DFT results

DFT (r2SCAN) run on MoN12WZr6 (Cm) finished: minimum distance from Mo to its nearest neighbors = 1.829 Å, maximum distance from Mo to its first-shell neighbors = 1.884 Å
DFT (r2SCAN) run on As3MoNb (C2/m) finished: minimum distance from Mo to its nearest neighbors = 2.508 Å, maximum distance from Mo to its first-shell neighbors = 2.629 Å